Computed values

Task: estimate the r2SCAN+rVV10 result for a surface Zn atom (bonded to 3 O, and to O of the adsorbate; 1.6 Å below the adsorbate-free surface's top heavy atom) beside intact adsorbed Si(OEt)4 on bare non-crystalline InGaZnO4 (areal coverage of 0.86 per square nanometer) (remark: one small patch, and a learned potential made the glass; at best metastable, as a reacted form is lower).
Answer: shortest bond length Zn-O 1.91 Å, longest bond length Zn-O 2.04 Å and bond length Zn-O (to the adsorbate) 2.04 Å